Si(001)-2×1 with adsorbed H on all spectator sites, band of the umbrella of SiH3 bonded to Ge (2 modes per cell) at the reacting site after the step Si2H6(g) → SiH3* + SiH3* (at the two atoms of one dimer (bare Ge and bare Ge)), simulation cell of 2.4 nm² | r2SCAN+rVV10 (remark: not checked against measurements; this method's intensities are noisy on Si and Ge, and weak ones by twofold or more; the product may have lower forms) | IR band intensity per simulation cell (electric field along the surface normal) 240 km/mol
hydroxylated α-cristobalite SiO2(101) (single silanols, 4.9 OH/nm²), band of the skeletal bend at N bonded to two C and Hf (mixed with the skeletal bend at Hf bonded to three N and two O; the lower in wavenumber of 2 such; 2 modes per cell) at the reacting site after the step O-H* + Hf(NEtMe)4 → O-Hf(NEtMe)3* + HNEtMe, simulation cell of 1.6 nm² | r2SCAN+rVV10 (remark: not checked against measurements; the product may have lower forms; less sure, as it couples to atoms that were held) | IR band intensity per simulation cell (electric field along the surface normal) 11 km/mol
clean Ru(0001), band of the symmetric Ru-F stretch of F bonded to three Ru (one mode per cell) at the reacting site after the step MoF6 → MoF5* + F*, simulation cell of 1.0 nm² | r2SCAN+rVV10 (remark: not checked against measurements; the product may have lower forms) | IR band intensity per simulation cell (electric field along the surface normal) 5.3 km/mol
hydroxylated α-Al2O3(0001), with 15.3 bridging OH per nm², band of the rock of CH3 bonded to Si (mixed with the bend of OH bonded to two Al; the 2nd highest in wavenumber of 3 such; 2 modes per cell) at the reacting site after the step O-H* + SiMe3Cl → O-SiMe3* + HCl, 1.4 nm² cell | rev-vdW-DF2 (remark: not checked against measurements; the product may have lower forms) | IR band intensity per simulation cell (electric field along the surface normal) 4.5 km/mol
GaN(0001), with OH on three in four of the top Ga atoms and H2O on the rest, band of the bend of OH bonded to Ga (mixed with the wag of OH2 bonded to Ga; the higher in wavenumber of 2 such; 7 modes per cell), 1.0 nm² cell | rev-vdW-DF2 (remark: not checked against measurements; the slab has an unscreened polarization field) | IR band intensity per simulation cell (electric field along the surface normal) 68 km/mol
OH-covered monoclinic HfO2(-111) (2.3 terminal OH nm⁻², 2.3 bridging OH nm⁻²), band of the bend of OH bonded to two Hf (the 2nd highest in wavenumber of 4 such; one mode per cell) at the reacting site before the step (O)2HfCl2* + H2O → (O)2HfCl(OH)* + HCl (earlier: HfCl4 binds at O-H and loses Cl as HCl, then the grafted group loses Cl as HCl to another O-H), simulation cell of 1.3 nm² | rev-vdW-DF2 (remark: not checked against measurements) | IR band intensity per simulation cell (electric field along the surface normal) 4.9 km/mol
β-Si3N4(0001) with 6.0 NH2/nm² and 6.0 NH/nm², band of the Si-N stretch of NH2 bonded to Si (mixed with the motion of the slab's own bonds; 2 modes per cell) at the reacting site before the step N-H* + HfCp(NMe2)3 → N-Hf(C5H5)(NMe2)2* + HNMe2, simulation cell of 1.5 nm² | PBEsol (remark: not checked against measurements) | IR band intensity per simulation cell (electric field along the surface normal) 36 km/mol
clean Cu(111), band of the bend of CH bonded to two C (mixed with the C-C stretch of CH bonded to two C; the highest in wavenumber of 8 such; 2 modes per cell) at the reacting site after the step aniline → NHPh* + H* (aniline dissociates at a bond to H), simulation cell of 0.9 nm² | rev-vdW-DF2 (remark: not checked against measurements; the product may have lower forms) | IR band intensity per simulation cell (electric field along the surface normal) 3.6 km/mol